Calculated properties

Formula & Space group & System & Theory & Result \\
\hline
(110) tetragonal Al$_{5}$Pd$_{4}$Co surface & P4/mmm & 8.5 Å film & DFT (r2SCAN) & net magnetization 0.09 μB per atom \\
ZrFe2Al & Immm & - & MACE-MPA-0 (machine-learned potential) & longitudinal wave velocity of the polycrystalline aggregate 5.966 km s⁻¹; transverse acoustic velocity v$_{T}$ in polycrystalline form 3.458 km s⁻¹; θ$_{D}$^el 472.6 K \\